At the r2SCAN meta-GGA level, AuNi8Zr3 [P3m1] shows a maximum ρλ over the transport axes of 25.0 ×10⁻¹⁶ Ω m² and a transport spin polarisation of 17 %.
At the r2SCAN meta-GGA level, As2Sc3Te [I4/mmm] shows a maximum ρλ over the transport axes of 23.7 ×10⁻¹⁶ Ω m².
At the r2SCAN meta-GGA level, BaGe2Mg4 [P42/mnm] shows a maximum ρλ over the transport axes of 31.7 ×10⁻¹⁶ Ω m².
According to r2SCAN meta-GGA, Tc2O3F3 [R-3] has a maximum ρλ over the transport axes of 271 ×10⁻¹⁶ Ω m².
At the r2SCAN meta-GGA level, Fe3Pt [I4/mmm] shows a maximum ρλ over the transport axes of 9.86 ×10⁻¹⁶ Ω m² and a transport spin polarisation of 53 %.
At the r2SCAN meta-GGA level, CoS4V2 [C2/m] shows a maximum ρλ over the transport axes of 672 ×10⁻¹⁶ Ω m² and a transport spin polarisation of 100 %.
At the r2SCAN meta-GGA level, Co8ZnZr3 [R3m] shows a maximum ρλ over the transport axes of 17.3 ×10⁻¹⁶ Ω m² and a transport spin polarisation of 64 %.
According to r2SCAN meta-GGA, CFe2Ho2Si2 [C2/m] has a maximum ρλ over the transport axes of 68.3 ×10⁻¹⁶ Ω m².
According to r2SCAN meta-GGA, Co2CuNNi [P4/mmm] has a maximum ρλ over the transport axes of 16.7 ×10⁻¹⁶ Ω m² and a transport spin polarisation of 30 %.
According to r2SCAN meta-GGA, Ag2GaSnS4 [I-4] has a maximum ρλ over the transport axes of 140 ×10⁻¹⁶ Ω m² and a transport spin polarisation of -55 %.
At the r2SCAN meta-GGA level, B3FeMo3 [Cmcm] shows a maximum ρλ over the transport axes of 15.3 ×10⁻¹⁶ Ω m² and a transport spin polarisation of -17 %.
At the r2SCAN meta-GGA level, Ba3Ir2O9Sr [P-3m1] shows a maximum ρλ over the transport axes of 246 ×10⁻¹⁶ Ω m² and a transport spin polarisation of -100 %.